DFT results

According to the study of a defect (r2SCAN, against HSE06's band edges), In on the Tl site ($\mathrm{In_{Tl}}$) in ordered TlIn$_{0.5}$Al$_{0.5}$P$_{2}$ (I-4) has a defect formation energy for a midgap Fermi level, minimized over the allowed atomic chemical potentials of -0.42 eV. At the DFT-r2SCAN level, Sn$_{12}$ScCd$_{2}$Ag$_{3}$Te$_{18}$ (P2/m) shows a net spin moment of 0.0 μ_B/atom. At the r2SCAN+U level, VAl$_{3}$O$_{6}$ (C2) shows a mass density of 4.25 g/cm3 and an energy relative to competing phases of 16 meV atom⁻¹. At the HSE06, as a correction to r2SCAN+rVV10 level, V2Nb4CrSiO20(0 1 0) (P2, no. 3) shows an ionization potential from the HSE06 hybrid functional of 9.65 eV and a depth of the HSE06 conduction band edge below the vacuum level at the most stable surface of 7.03 eV. According to r2SCAN+rVV10, LiTlBa$_{2}$Mg$_{4}$Mo$_{2}$O$_{24}$P$_{4}$ (R3) has a formation energy from the elements of -2.6 eV/atom. At the BEEF-vdW, on RPBE's structures level, the CuAl2-type Fe$_{2}$B(211) surface (slab: large) shows a H adsorption energy (BEEF-vdW) of -0.52 eV. At the r2SCAN+rVV10 level, CdSrS$_{2}$ (R-3m) shows a net spin moment of 0.0 μ_B/atom. At the DFT-r2SCAN level, MnFeOs2 (Ama2) shows a net spin moment of 0.0 μ_B/atom. According to DFT-r2SCAN, PbPt$_{2}$Y$_{2}$Sm$_{3}$ (Cmcm) has a formation energy from the elements of -0.9 eV/atom. At the DFT-HSE06 level, Sb$_{2}$SiO$_{5}$ (Cmc2$_{1}$) shows a formation energy from the elements of -1.9 eV/atom. According to HSEsol, CuPb$_{3}$K$_{5}$I$_{12}$ (Pm) has a theoretical energy gap of 3.6 eV. At the r2SCAN+rVV10 level, Zn$_{3}$La$_{5}$P$_{3}$O$_{5}$Br$_{2}$ (R-3m) shows a mass density of 5.58 g/cm3, an energy relative to competing phases of 47 meV atom⁻¹ and a cohesive energy of the solid of 5.47 eV/atom. At the r2SCAN+rVV10, without spin-orbit coupling, averaged at 300 K, over all directions level, MgLi$_{6}$Te$_{4}$ (Fd-3m) shows an average effective mass of holes of 0.92 m₀. At the r2SCAN+D4 level, GeTe2 (P63mc) shows a mass density of 6.28 g/cm3, an energy relative to competing phases of 138 meV atom⁻¹ and a density of states at the Fermi energy of 0.67 per eV per atom. According to DFT-HSE06, Al$_{2}$Nd$_{2}$CaO$_{7}$ (I4/mmm) (remark: 4f levels left out) has a theoretical direct band gap of 5.15 eV and a theoretical fundamental gap including spin–orbit effects of 4.59 eV. According to r2SCAN+D4, NbTe$_{2}$ (Cc) has a net spin moment of 0.0 μ_B/atom.